Computed values

Task: estimate the r2SCAN+rVV10 result for NiCoLa2 (R3m).
Answer: La 5d partial density of states at the Fermi level per eV per La atom 0.92, La 4f partial density of states at the Fermi level per eV per La atom 0.068, Co 3d partial density of states at the Fermi level per eV per Co atom 0.69 and Ni 3d partial density of states at the Fermi level per eV per Ni atom 0.38

Task: estimate the r2SCAN meta-GGA result for UMnAl2 (Cmcm).
Answer: U 6d partial density of states at the Fermi level per eV per U atom 0.47, U 5f partial density of states at the Fermi level per eV per U atom 2.25, Mn 3d partial density of states at the Fermi level per eV per Mn atom 0.33 and Al 3p partial density of states at the Fermi level per eV per Al atom 0.14

Task: estimate the r2SCAN meta-GGA result for SrAu2Ga2 (I4/mmm).
Answer: Sr 4d partial density of states at the Fermi level per eV per Sr atom 0.58, Au 5d partial density of states at the Fermi level per eV per Au atom 0.11, Ga 4s partial density of states at the Fermi level per eV per Ga atom 0.067 and Ga 4p partial density of states at the Fermi level per eV per Ga atom 0.58

Q: What does r2SCAN meta-GGA give for Pd2SrAsP (I4/mmm)?
A: The Sr 4d partial density of states at the Fermi level per eV per Sr atom is 0.22, the Pd 4d partial density of states at the Fermi level per eV per Pd atom is 0.28, the As 4s partial density of states at the Fermi level per eV per As atom is 0.021, the As 4p partial density of states at the Fermi level per eV per As atom is 0.41 and the P 3p partial density of states at the Fermi level per eV per P atom is 0.43.

Q: What does r2SCAN meta-GGA give for Sn3RhNi2La3 (P-62m)?
A: The La 5d partial density of states at the Fermi level per eV per La atom is 0.39, the La 4f partial density of states at the Fermi level per eV per La atom is 0.054, the Ni 3d partial density of states at the Fermi level per eV per Ni atom is 0.29, the Rh 4d partial density of states at the Fermi level per eV per Rh atom is 0.26, the Sn 5s partial density of states at the Fermi level per eV per Sn atom is 0.012 and the Sn 5p partial density of states at the Fermi level per eV per Sn atom is 0.29.

Q: What does r2SCAN meta-GGA give for Ag2LaSr2 (P4/mbm)?
A: The Sr 4d partial density of states at the Fermi level per eV per Sr atom is 0.57, the La 5d partial density of states at the Fermi level per eV per La atom is 1.83, the La 4f partial density of states at the Fermi level per eV per La atom is 0.16 and the Ag 4d partial density of states at the Fermi level per eV per Ag atom is 0.028.

Task: estimate the r2SCAN meta-GGA result for Zn5Ni6V (Cmmm).
Answer: V 3d partial density of states at the Fermi level per eV per V atom 1.50, Ni 3d partial density of states at the Fermi level per eV per Ni atom 0.61 and Zn 3d partial density of states at the Fermi level per eV per Zn atom 0.009

Q: What does r2SCAN meta-GGA give for GaCuTi2 (P4/mmm)?
A: The Ti 3d partial density of states at the Fermi level per eV per Ti atom is 0.95, the Cu 3d partial density of states at the Fermi level per eV per Cu atom is 0.15, the Ga 4s partial density of states at the Fermi level per eV per Ga atom is 0.018 and the Ga 4p partial density of states at the Fermi level per eV per Ga atom is 0.17.

Task: estimate the r2SCAN meta-GGA result for Ir5Mo (P-62m).
Answer: Mo 4d partial density of states at the Fermi level per eV per Mo atom 0.36 and Ir 5d partial density of states at the Fermi level per eV per Ir atom 0.70

Task: estimate the r2SCAN meta-GGA result for AlPt4Pd4 (I4/mmm).
Answer: Pd 4d partial density of states at the Fermi level per eV per Pd atom 0.94, Pt 5d partial density of states at the Fermi level per eV per Pt atom 1.10 and Al 3p partial density of states at the Fermi level per eV per Al atom 0.16

Task: estimate the r2SCAN+rVV10 result for NpAuI6 (C2/m).
Answer: Au 5d partial density of states at the Fermi level per eV per Au atom 0.39, Np 6d partial density of states at the Fermi level per eV per Np atom 0.006, Np 5f partial density of states at the Fermi level per eV per Np atom 0.24 and I 5p partial density of states at the Fermi level per eV per I atom 0.21

Q: What does r2SCAN meta-GGA give for AuMgSr (Pnma)?
A: The Sr 4d partial density of states at the Fermi level per eV per Sr atom is 0.76 and the Au 5d partial density of states at the Fermi level per eV per Au atom is 0.046.